r²SCAN+rVV10 predicts that TiO₂-terminated tetragonal SrTiO₃(001), initially clean, with 14.9 HCl nm⁻² adsorbed (1.21 nm² cell) (remark: a rebuilt layer, which a real surface needn't reach; from a provisional projection) has a mean ICOHP of the intact back bonds to Sr, Ti before the modification (surface O bonded to 1 H of the added atoms) of -1.79 eV and a mean ICOHP of the intact back bonds to Sr, Ti after the modification (surface O bonded to 1 H of the added atoms) of -1.68 eV.